First-principles data

According to PET-OMat-S (machine-learned potential), tetragonal nickel mercury silicide (Ni2HgSi) [No. 123] (at 4 GPa) has a lowest optical phonon at the zone centre (negative if imaginary) of 67.95 cm⁻¹.
At the PET-MAD-S 1.6 (machine-learned potential) level, tetragonal lanthanum palladium germanide (LaPd2Ge2) [No. 139] shows a lowest optical phonon at the zone centre (negative if imaginary) of 66.59 cm⁻¹.
At the GGA-PBE level, tetragonal RuCuAl2 intermetallic [No. 123] (-3% biaxial strain in the (100) plane, other dimensions held) shows a lowest optical phonon at the zone centre (negative if imaginary) of 156.5 cm⁻¹.
At the PET-OMAD-S (machine-learned potential) level, trigonal Cd2Zn2S3Se [No. 156] shows a lowest optical phonon at the zone centre (negative if imaginary) of 29.32 cm⁻¹.